ωB97M-V//ωB97X-D3(BJ) run on gas-phase ion-pair formation e⁻ + NEt3 → CH3CH2N(CH2CH2)CH2CH3⁺ (rearranged) + H⁻ + e⁻, parent molecule: triethylamine (remark: not checked against measurements) finished: thermochemical threshold at 0 K = 7.89 eV
scalar-relativistic r2SCAN run on indium–tin neutral-atom pair in isolation, head-on approach along the lowest potential curve found, at the stated c.m. energy (remark: not checked against measurements) finished: turning-point distance for a collision energy of 1000 eV = 0.724 Å, turning-point distance for a collision energy of 3000 eV = 0.524 Å
HSE06 run on cubic diamond (C), F substitutional (FC), charge -1, spin 1, about C3v symmetry, nucleus: F with 1 C at 1.33 Å, part of the defect, 2.02 Å from the atom with the most spin (remark: in a test radical the isotropic part was over 25% off the all-electron value) finished: isotropic ¹⁹F hyperfine coupling constant = -80.4 MHz, anisotropic ¹⁹F hyperfine constant b (A∥ = a + 2b) = -49.1 MHz
optB88-vdW//rev-vdW-DF2 run on the reaction COH* → CO* + H* on Mo(110) (remark: not checked against measurements) finished: energy of reaction with all species adsorbed separately = -0.87 eV
HSE06-D3(BJ) on r2SCAN+rVV10 geometries run on isolated HCl molecule on defect-free, free-standing hexagonal bilayer SiO2 (remark: r2SCAN+rVV10 missed its lab check on the few such cases measured; partly strain, at r2SCAN+rVV10's lattice constant) finished: transition-state energy E_TS for crossing the membrane, relative to the free gas = 1.44 eV, ΔE‡ for passage through the sheet from the physisorption well = 1.63 eV, E(highest point of passage) − E(well inside the opening) = 1.33 eV
r2SCAN+rVV10 run on one W atom on free-standing pristine monolayer 1H-WSe2, at 2% biaxial tension, at its most stable site (remark: a lower state that displaces an atom of the sheet isn't counted) finished: magnitude of z relative to the sheet midplane = 0.00 Å, Bader partial charge of tungsten = 0.96 e, μ_W (Hirshfeld) = 0.00 Bohr magnetons, net spin magnetization = 0 Bohr magnetons, shortest W–Se distance d_min = 2.51 Å, nearest-neighbor W-W distance = 2.58 Å
LDA run on As-doped wurtzite Al0.75Sc0.25N (8.33% anion substitution), zero stress, single Al36Sc12N44As4 SQS, monodomain state (remark: not checked against measurements) finished: second-order elastic constant C11 = 301 GPa, second-order elastic constant C12 = 151 GPa, second-order elastic constant C13 = 115 GPa, second-order elastic constant C33 = 229 GPa, second-order elastic constant C44 = 91 GPa
CCSD(T)//ωB97X-D3(BJ) run on the gas-phase dissociation RuMeCl2 → RuMeCl + Cl (remark: not checked against measurements; a ground state's spin is unsure) finished: bond dissociation energy at 0 K = 3.62 eV
r2SCAN run on the Σ9 (110)/(-7-78)[1-10] asymmetric tilt grain boundary in bcc W finished: shortest W–W interatomic distance = 2.50 Å
harmonic transition-state theory on optB88-vdW//rev-vdW-DF2 run on *RhCl2 + *H → *RhCl + *HCl on the mixed Al/Rh-terminated RhAl(110) surface (remark: the same calculation in rev-vdW-DF2 missed its lab check on barriers; only an estimate, as no saddle converged) finished: log10 of the site-normalized forward rate constant in s⁻¹ at unit coverages, 200 °C = -3.5, log10 of the site-normalized forward rate constant in s⁻¹ at unit coverages, 300 °C = -0.3, log10 of the site-normalized forward rate constant in s⁻¹ at unit coverages, 400 °C = 1.9, log₁₀(k_−1/s⁻¹), reverse step, per site with θ = 1 for each reacting adsorbate, T = 300 °C = 12.1
HSE06 run on V_O with added H near the a-SiO2/a-InGaZnO4 interface (model 2), in the amorphous SiO2, 5.7 Å away from interface 1 (remark: one site in one model; not checked against measurements) finished: binding energy with respect to atomic H (positive = exothermic binding), q = +1 → +1 = 3.94 eV, binding energy with respect to atomic H (positive = exothermic binding), q = 0 → 0 = 1.10 eV, H binding energy with E_F at the conduction band edge of a-InGaZnO4 (free-atom reference, positive = bound) = 1.68 eV
HSE06 (partly with r2SCAN force constants) + T-matrix and Boltzmann transport run on 4H-SiC, Mo interstitial (Mo_i), 4H stacking, 1 × 10²⁰ uncharged defects per cubic centimetre (remark: the same calculation in r2SCAN missed its lab check; from a small supercell, whose images affect the defect strongly) finished: average phonon-defect scattering rate at 2 THz due to force-constant changes only = 0.16 ns⁻¹, average phonon-defect scattering rate at 3 THz due to force-constant changes only = 0.86 ns⁻¹, average phonon-defect scattering rate at 4 THz due to force-constant changes only = 3.0 ns⁻¹, average phonon-defect scattering rate at 6 THz due to force-constant changes only = 29 ns⁻¹, average phonon-defect scattering rate at 8 THz due to force-constant changes only = 150 ns⁻¹, average phonon-defect scattering rate at 12 THz due to force-constant changes only = 190 ns⁻¹
r2SCAN run on monoclinic HfO2(010) between W(110) electrodes, Hf atom (bonded to 5 O at 2.03 to 2.33 Å and 2 W at 3.04 to 3.18 Å; 2.6 Å into the monoclinic HfO2(010) from the electrode's outer plane) in a stack (remark: one small model of the interface) finished: ground-state net Bader charge on the hafnium atom = 2.33 e, number of screening electrons drawn onto the core-hole atom in states within roughly 1 eV of the Fermi energy = 0.69
rev-vdW-DF2 run on I_ad on the Si-terminated (112) facet of tetragonal WSi2 finished: ΔZPVE on adsorption = 0.01 eV, Bader charge on the adsorbate (net) = -0.46 e, adsorption-induced work function change at a coverage of one adsorbate per 1.24 nm² = 0.21 eV, top harmonic vibrational frequency of the adsorbed species = 133 cm^-1
HSE06 on r2SCAN geometries run on InGaZnO4 (R3m) containing 3.1×10²¹ cm⁻³ of Ce_In defects (25% of In sites), crystal with separate Ga and Zn layers, neutral dopants in a periodic supercell, undoped r2SCAN lattice parameters, without SOC (remark: not checked against measurements) finished: calculated band gap of the pristine host = 2.996 eV
transition-state theory on optB88-vdW//r2SCAN+rVV10 run on amorphous TiO2 film surface with an areal OH density of 4.1/nm², reaction O-H* + Ru(EtCp)2 → O-Ru(EtCp)* + EtCpH (Ru(EtCp)2 = bis(ethylcyclopentadienyl)ruthenium) at a full inhibitor layer of trimethoxy(propyl)silane (bound by Si(nPr)(OMe)3 + H* → SiC5H13O2* + CH4O; 2.0 per nm²), less one molecule per cell,, supercell area 1.46 nm², p_gas = 10 Pa (remark: not checked against measurements; one patch of a glass that a learned potential made; the product can fall back, so it assumes a further step that takes 1 s; with estimated vibrations) finished: log10 of the net turnover frequency in s⁻¹ at 150 °C, neglecting competing reactions = -8.8, log10 of the net turnover frequency in s⁻¹ at 250 °C, neglecting competing reactions = -9.5, log10 of the net turnover frequency in s⁻¹ at 350 °C, neglecting competing reactions = -7.6
HSE06 on r2SCAN geometries run on amorphous InGaZnO4 of low density (5.53 g/cm³), H atom (neighbours Zn at 1.65 Å (which has 3 O), In at 1.85 Å (4 O); nearest O at 2.74 and 2.88 Å) at interstitial H (charge -1; as H on metal; nearest metals Zn at 1.7 Å, In at 1.9 Å, Ga at 3.1 Å, Ga at 3.4 Å and Zn at 3.4 Å) (remark: such values missed their lab check, which had only other elements; a learned potential made the glass; usually not the lowest form at this charge) finished: ²H quadrupole coupling constant C_Q = 0.081 MHz, electric-field-gradient (EFG) asymmetry η = 0.18
r2SCAN+rVV10 run on PCl3 adsorbed on the clean RuAl(110) surface, coverage 1.00 per nm², reacted: split into P (on Al and Ru) and 3 × Cl (on Al and Ru), 3 P-Cl bonds opened (remark: this method missed its lab check; other products may be lower) finished: energy change on reactive adsorption of the gas-phase molecule (negative if exothermic) = -6.50 eV
HSE06 on r2SCAN geometries run on 3C-SiC crystal (F-43m) with 1.8×10²¹ nitrogen atoms per cubic centimeter incorporated on 3.7% of its carbon sites, periodically repeated neutral dopants, lattice constants fixed at the undoped r2SCAN values, no SOC (remark: not checked against measurements) finished: Fermi energy E_F above the conduction-band minimum (CBM) = 0.722 eV
HSE06 on r2SCAN+rVV10 geometries run on polar orthorhombic (Pca21) HfO2, (101) film at +1% biaxial strain, uniform polarization reversal with the polar and spacer layers swapping roles finished: calculated electronic band gap (at the transition state) = 6.60 eV
TASK run on H_i near the interface of Al0.25Ga0.75N grown pseudomorphically on GaN(0001), 5.0 Å into the Al0.25Ga0.75N from interface 1, the Ga face, (0001), of GaN against Al0.25Ga0.75N, bonded to 1 Ga + 1 N at charge +1, bonded to 1 Al + 2 Ga at charge -1 (remark: one site in one model; a metastable level in HSE06; the same calculation in HSE06 missed its lab check) finished: energy of the 0/-1 transition level relative to the valence-band edge of GaN = 1.41 eV
ωB97X-D3(BJ) run on gaseous Ti(NEtMe)4⁻, doublet, anion of: tetrakis(ethylmethylamido)titanium finished: ZPE = 11.926 eV
r2SCAN-D4//ωB97X-D3(BJ) run on dissociative electron attachment to gas-phase HfCl4(NH3) yielding HfCl3(NH3)⁻ + Cl (remark: not checked against measurements) finished: thermochemical threshold at 0 K = 4.41 eV
ωB97M(2) with measured sublimation enthalpies and rev-vdW-DF2's formation energy of the solid run on reaction 2 Ru(acac)2(CO)2(g) + 8 H2(g) + 3 SiH4(g) → Ru2Si3(s) + 10 C2H4(g) + 4 CO(g) + 8 H2O(g), acac: acetylacetonate (remark: the same calculation in ωB97M-V missed its lab check) finished: heat of reaction at 298 K (ΔH) = 0.89 eV
rev-vdW-DF2 run on splitting of SiCl2SiCl3* into SiCl3* and SiCl2* on the NiSi2(111) surface with silicon as the outermost layer (remark: this method missed its lab check; further bonds break past the saddle) finished: forward activation barrier from the adsorbed reactant = 0.56 eV
PBEsol run on pristine α-Al2O3(0001), band of the Si-O stretch of O bonded to three Al and Si (mixed with the skeletal bend at Al bonded to six O; symmetric Al-O stretch of O bonded to three Al and Si; one mode per cell) at the reacting site after the step SiMe3(NMe2) → SiMe3* + NMe2*, supercell cross-section 1.4 nm² (remark: such values missed their lab check in r2SCAN+rVV10; the product may have lower forms; less sure, as it couples to atoms that were held) finished: harmonic frequency = 685 cm^-1
scalar-relativistic LDA run on Cr + Cr system (two neutral atoms in free space), lowest-energy electronic solution found, vs. two non-interacting atoms (remark: not checked against measurements) finished: V(r = 1.1 Å) = 21.04 eV, V(r = 1.2 Å) = 8.305 eV, V(r = 1.3 Å) = 1.429 eV, V(r = 1.4 Å) = -1.880 eV, V(r = 1.5 Å) = -3.132 eV, V(r = 1.6 Å) = -3.291 eV
r2SCAN run on O vacancy in amorphous In–Ga–Zn–O with a cation ratio In:Ga:Zn of 3:1:2, simulation cell of 168 atoms, sample ID 1, Fermi level at the conduction band bottom, energies vs. ½O2 (remark: a learned potential made the glass; not checked against measurements; corrected for the glass's own relaxation) finished: formation energy of the energetically most favourable site, charge +2 = 0.95 eV
PBE0-D3(BJ) on r2SCAN+rVV10 geometries run on Si30C10O55H30 supercell representing OSG (SiCOH) with 1 terminal methyl per 3 Si, reaction Si-CH3 + H2 → Si-H + CH4 of one molecule with one Si-CH3 bond, at one 1.83 Å Si–C linkage selected for a low-energy saddle point, target Si bonded to 3 O and 1 C, leaving C to 3 H and 1 Si, with Si–C–X angles of 107°, 112° and 113° (remark: not checked against measurements; the glass is a bond-switching model) finished: energy of the unreacted molecule adjacent to the bond vs. the isolated molecule and guest-free glass = -0.11 eV
transition-state theory on HSE06-D3(BJ)//r2SCAN+rVV10 run on amorphous Si3N4, surface groups: 4.3 NH2/nm² + 4.3 NH/nm², reaction [C5H9O2]* + Ru(EtCp)2 → EtCp* + [C5H9O2]Ru(EtCp) (Ru(EtCp)2 = bis(ethylcyclopentadienyl)ruthenium) at a full inhibitor layer of pivalic acid (bound by tBuCOOH + NH2* → C5H9O2* + NH3; 3.4 per nm²), less one molecule per cell,, supercell area 1.16 nm², p_gas = 10 Pa (remark: not checked against measurements; from a constrained structure, not a true saddle; its edge-sharing tetrahedra may be unusually reactive; one patch of a glass that a learned potential made; the slab has a lower form; with estimated vibrations) finished: log10 of the first-order rate constant for reaction of the adsorbed species, in s⁻¹, at 250 °C = -50.0
PBE0-D3(BJ)//ωB97X-D3(BJ) run on reaction FeBr(CO)(g) → Fe(CO)(g) + Br(g) (remark: not checked against measurements; a ground state's spin is unsure) finished: bond dissociation energy at 0 K = 4.29 eV
PBEsol on rescaled r2SCAN geometries run on Ag (Fm-3m), O–vacancy complex, oxygen uptake from gaseous O2 at a site bordered by 4 Ag, counting the cost of creating the vacancy (remark: not checked against measurements) finished: heat of solution without zero-point correction = 0.56 eV, E_sol incl. r2SCAN ZPE = 0.55 eV